Simulation summary

4H-SiC, defect pair of B replacing Si and F replacing C (B_{Si}–F_{C}), 4H polytype, charge +2, Cs symmetry, atom: the defect's B, with 3 C as neighbours; r2SCAN; largest principal self-force constant with all other atoms frozen 23.5 eV/Å²; intermediate principal value of the onsite force-constant tensor Φ_ii (all other atoms clamped) 22.7 eV/Å²; lowest eigenvalue of the single-atom Hessian (all other atoms frozen) 16.5 eV/Å²
ZnGaInO₄ (P2/m), defect pair of Hf replacing In and the O self-interstitial (Hf_{In}–Oᵢ), Ga and Zn ordered in rows, charge +1, C1 but nearly Cs symmetry, atom: the defect's O, with 1 O, 1 Ga and 1 Hf as neighbours; r2SCAN; largest principal self-force constant with all other atoms frozen 30.0 eV/Å²; intermediate principal value of the onsite force-constant tensor Φ_ii (all other atoms clamped) 14.5 eV/Å²; lowest eigenvalue of the single-atom Hessian (all other atoms frozen) 2.74 eV/Å²
AlN, defect pair of interstitial H and the N self-interstitial (Hᵢ–Nᵢ), charge -2, Cs symmetry, atom: the defect's H, with 3 Al as neighbours; r2SCAN; largest principal self-force constant with all other atoms frozen 11.9 eV/Å²; intermediate principal value of the onsite force-constant tensor Φ_ii (all other atoms clamped) 6.76 eV/Å²; lowest eigenvalue of the single-atom Hessian (all other atoms frozen) 5.08 eV/Å²; E_ZP(H) − E_ZP(D) in the harmonic approximation 78 meV
Si, defect pair of a substitutional C atom and interstitial Cl (C_{Si}–Clᵢ), charge -1, Cs but nearly C3v symmetry, atom: the defect's C, with 3 Si as neighbours; r2SCAN; largest principal self-force constant with all other atoms frozen 19.1 eV/Å²; intermediate principal value of the onsite force-constant tensor Φ_ii (all other atoms clamped) 18.9 eV/Å²; lowest eigenvalue of the single-atom Hessian (all other atoms frozen) 7.71 eV/Å²
beta-Ga2O3 (C2/m), C on O's site next to N on O's site, charge -1, at a 3-fold site of O, C1 but nearly Cs symmetry, atom: the defect's C, with 1 N and 3 Ga as neighbours; r2SCAN; largest principal self-force constant with all other atoms frozen 27.3 eV/Å²; intermediate principal value of the onsite force-constant tensor Φ_ii (all other atoms clamped) 25.0 eV/Å²; lowest eigenvalue of the single-atom Hessian (all other atoms frozen) 21.3 eV/Å²
zinc-blende InP (F-43m), interstitial H, charge +1, C3v symmetry, atom: the defect's H, with 1 P and 1 In as neighbours; r2SCAN (remark: further local modes may be missing); largest principal self-force constant with all other atoms frozen 20.0 eV/Å²; intermediate principal value of the onsite force-constant tensor Φ_ii (all other atoms clamped) 0.56 eV/Å²; lowest eigenvalue of the single-atom Hessian (all other atoms frozen) 0.54 eV/Å²; E_ZP(H) − E_ZP(D) in the harmonic approximation 55 meV
GaAs, N replacing As (N_{As}), charge 0, Td symmetry, atom: the defect's N, with 4 Ga as neighbours; r2SCAN; largest principal self-force constant with all other atoms frozen 9.85 eV/Å²; intermediate principal value of the onsite force-constant tensor Φ_ii (all other atoms clamped) 9.84 eV/Å²; lowest eigenvalue of the single-atom Hessian (all other atoms frozen) 9.84 eV/Å²
ZrHfO₄ (Pc), defect pair of C replacing O and C replacing O (C_{O}–C_{O}), polar orthorhombic phase, Hf and Zr in alternate (001) planes, charge 0, at a 4-fold site of O, C1 symmetry, atom: one of the defect's two C, with 1 C, 2 Zr, 2 Hf and 2 O as neighbours; r2SCAN; largest principal self-force constant with all other atoms frozen 46.1 eV/Å²; intermediate principal value of the onsite force-constant tensor Φ_ii (all other atoms clamped) 20.3 eV/Å²; lowest eigenvalue of the single-atom Hessian (all other atoms frozen) 6.97 eV/Å²
monoclinic HfO2 (P21/c), Zr on Hf's site next to interstitial N, charge +3, C1 symmetry, atom: the defect's N, with 3 O, 1 Zr and 2 Hf as neighbours; r2SCAN (remark: the structure may be metastable in r2SCAN); largest principal self-force constant with all other atoms frozen 42.9 eV/Å²; intermediate principal value of the onsite force-constant tensor Φ_ii (all other atoms clamped) 26.0 eV/Å²; lowest eigenvalue of the single-atom Hessian (all other atoms frozen) 21.6 eV/Å²
α-quartz SiO₂ (P3₂21), defect pair of N replacing O and S replacing O (N_{O}–S_{O}), charge 0, C1 symmetry, atom: the defect's N, with 2 Si as neighbours; r2SCAN; largest principal self-force constant with all other atoms frozen 52.5 eV/Å²; intermediate principal value of the onsite force-constant tensor Φ_ii (all other atoms clamped) 11.1 eV/Å²; lowest eigenvalue of the single-atom Hessian (all other atoms frozen) 5.29 eV/Å²
h-BN, defect pair of antisite B on the N sublattice and interstitial H (B_{N}–Hᵢ), at the measured lattice, charge +1, Cs symmetry, atom: the defect's B, with 1 H and 3 B as neighbours; r2SCAN; largest principal self-force constant with all other atoms frozen 42.6 eV/Å²; intermediate principal value of the onsite force-constant tensor Φ_ii (all other atoms clamped) 34.1 eV/Å²; lowest eigenvalue of the single-atom Hessian (all other atoms frozen) 7.12 eV/Å²
beta-Si₃N₄, defect pair of C replacing Si and P replacing Si (C_{Si}–P_{Si}), charge -1, C1 symmetry, atom: the defect's P, with 4 N as neighbours; r2SCAN; largest principal self-force constant with all other atoms frozen 68.7 eV/Å²; intermediate principal value of the onsite force-constant tensor Φ_ii (all other atoms clamped) 38.1 eV/Å²; lowest eigenvalue of the single-atom Hessian (all other atoms frozen) 36.7 eV/Å²